DFT results

formula, space group, case, method, remark, surface energy [J/m²]
(010)-oriented OsBiSe surface, #14, 9.6 Å thick film, rev-vdW-DF2, doubtful: it includes the strain energy of another functional's geometry, 1.1